Compound & System & Functional & Remark & log10(k/s⁻¹) from the adsorbed state at 250 °C \\
\hline
methylated amorphous SiO2 (a model of SiOCH), with 2.8 Si-CH3 and 1.4 OH per nm² & reaction HCOOH → CH2O2(CH3)* (in which the surface's Si-C bond parts, with what it took from the surface in brackets), 1.45 nm² cell, gas at 10 Pa & transition-state theory on optB88-vdW//r²SCAN+rVV10 & r2SCAN+rVV10 missed its lab check on sticking probabilities; one patch of a glass that a learned potential made; the slab may have a lower form; with estimated vibrations & -19.4 \\